According to PET-OMat-S (machine-learned potential), TaNb2Co8Ni [Pmm2] has a bulk modulus of 208 GPa.

According to PBE, a C-for-N substitution (C_N) in rock salt ZrN [Fm-3m] (1/16 substitution) has a density of states within about 0.4 eV of the Fermi level of 0.313 states/eV per atom.

At the PBE+D3(BJ) level, a sheet of SnSSe [P3m1] (4 layers) shows a calculated smallest direct gap of 1.104 eV.

According to PBEsol, an O-for-N substitution (O_N) (next to 4 Y) in Y2CN3Br [Cmmm] (1/12 substitution) (remark: doubtful) has a net spin moment of the cell of 0.184 μB and a largest spin moment on one atom of 0.021 μB.

According to PBE, the (100) surface of Ruddlesden–Popper Cs2CdCl4 [I4/mmm] (5.4 Å film) has an ionization potential of 6.1 eV.

At the HSE06 level, the (110) facet of cubic AlAs (10.0 Å thick layer) shows a calculated band gap of 1.4 eV. In experiments on bulk AlAs (F-43m), the band gap is 2.2 eV (298 K).

According to PBE0, a Bi-for-Te substitution (Bi_Te) in zinc blende CdTe [F-43m] (1/16 substitution) (remark: doubtful: the step to a band edge, which was taken from another method's bands, may not hold here) has a calculated gap between filled and empty levels of 0.715 eV.

At the r2SCAN level, the (001) surface of CuZr2 [I4/mmm] (22.1 Å film) shows a work function of 3.8 eV.

According to MACE-MPA-0 (machine-learned potential), CdSiO3 [C2/m] has a formation energy of -2.0 eV/atom. Experiment gives CdSiO3 (phase not stated) a formation enthalpy of -1189 kJ/mol, or -2.465 eV/atom (298 K).

At the r2SCAN level, SiGe3 [P-4m2] shows a volume of 22 Å³/atom.

At the PET-OMAD-S (machine-learned potential) level, the (110) facet of ordered Ta0.5Nb0.5P [Pmm2] (5.9 Å thick layer) shows a surface energy of 2.5 J/m2.

According to PET-OMat-S (machine-learned potential), the (0001) facet of MnFe2 [P-3m1] (4.8 Å thick layer) has a surface energy of 2.8 J/m2.

At the vdW-DF-cx level, ordered Hf0.5Zr0.5SnS4 [C222] (remark: doubtful: it includes the strain energy of another functional's geometry) shows an energy of mixing from ZrSnS4 and HfSnS4 in the I-4m2 structure of 0.002 meV/atom.

At the rev-vdW-DF2 level, GeBiSbTe4 [R3m] shows a formation energy of -0.2 eV/atom.

At the PET-OMat-S (machine-learned potential) level, a neutral Si vacancy (10-fold site) in CoNiSi4 [R-3m] (24-atom cell, from the pure elements) shows a formation energy of 2.0 eV.

At the LDA level, ZnGeSn2O6 [R3] shows a formation energy of -1.7 eV/atom.

According to PBE, the (001) facet of C49 HfSi2 (3.7 Å thick layer) has a mean distance to the nearest neighbour of 2.500 Å, a distance between the film's outermost nuclei of 2.160 Å and a shortest distance between two atoms of 2.370 Å.

At the PET-OMAD-S (machine-learned potential) level, ordered Ge0.2Si0.8 [C2] shows a formation energy of 0.0 eV/atom.

At the optB88-vdW level, Zr2Ti3Nb [P-6m2] (remark: doubtful: it includes the strain energy of another functional's geometry) shows a formation energy of 0.1 eV/atom.

At the r2SCAN level, the (010) facet of Ru4CoNiAl6 [Cmmm] (6.2 Å thick layer) (remark: doubtful: it includes the strain energy of another functional's geometry) shows a surface energy of 2.4 J/m2.

According to vdW-DF-C09, ordered Sn0.625Ge0.125Si0.25 [Cm] has a formation energy of 0.1 eV/atom.

According to r2SCAN, WMoN2 [P3m1] has a density of states within about 0.4 eV of the Fermi level of 0.657 states/eV per atom.

At the PBEsol level, a (100) film of InGaAs2 (about 12 Å thick ({11-20} on the underlying hexagonal axes)) shows an electron affinity of 4.1 eV.

At the PET-MAD-S 1.6 (machine-learned potential) level, ordered Cd0.5Zn0.25Hg0.25Se [Pc] shows a formation energy of -0.7 eV/atom.